[DFT (r2SCAN)] TiRe3Pd10Cu2 (Pmmm, #47): net magnetic moment μ = 0.6 Bohr magnetons per atom
[DFT (r2SCAN)] MoWFe4Pt6 (I4/mmm, #139): net magnetic moment μ = 1.2 Bohr magnetons per atom
[DFT (r2SCAN)] Fe5Co3Pd2 (101) (P4/mmm, #123), film thickness 10.8 Å: net magnetic moment μ = 2.2 Bohr magnetons per atom
[WC] VInO3 (R3c, #161): net magnetic moment μ = 0.4 Bohr magnetons per atom
[WC] FeCoNi3 (Cmcm, #63): net magnetic moment μ = 1.2 Bohr magnetons per atom
[r²SCAN+rVV10] Mn2Ga2Se5 (P-3m1), sheet, 1 layer (remark: not the ground state): net magnetic moment μ = 1.1 Bohr magnetons per atom
[PBEsol+SOC] Ba3FeTaNbO9 (P3m1, #156): net magnetic moment μ = 0.3 Bohr magnetons per atom
[BEEF-vdW] SrAgCrTe3 (P21/m): net magnetic moment μ = 0.5 Bohr magnetons per atom
[mBEEF] NiV2O6 (Amm2), (010) surface, 10.7 Å film: net magnetic moment μ = 0.2 Bohr magnetons per atom
[DFT (LDA)] CoPt3, (111) film, about 11 Å thick: net magnetic moment μ = 0.7 Bohr magnetons per atom
[DFT (r2SCAN)] protactinium(IV) chloride (001) (I41/amd, #141), film thickness 13.1 Å: net magnetic moment μ = 0.2 Bohr magnetons per atom
[DFT (PBEsol)] Mn2CoAl (P4mm, #99) (remark: doubtful: a reported test of magnetic order or of stability may not show what is said of it): net magnetic moment μ = 0.5 Bohr magnetons per atom [measured: Mn2CoAl (inverse Heusler, F-43m): saturation moment per atom 0.487 μB (arc-melted)]
[DFT (r2SCAN)] FePd2Zn, (110) film, ≈8-Å-thick layer: net magnetic moment μ = 0.9 Bohr magnetons per atom
[DFT (PBEsol)] IrCo2NiGa4 (10-10) (R-3m, #166), film thickness 3.6 Å: net magnetic moment μ = 0.2 Bohr magnetons per atom
[hybrid DFT (HSE06)] NbMnRuIr (110) (F-43m, #216), film thickness 6.5 Å: net magnetic moment μ = 1.0 Bohr magnetons per atom
[hybrid DFT (HSE06)] ZnVO3 (010) (Cmcm, #63), film thickness 10.2 Å: net magnetic moment μ = 0.2 Bohr magnetons per atom